Computed values

Pb4CdS5 (I4/m), (001) surface, 5.9 Å film | HSE06 | calculated min. direct gap 2.491 eV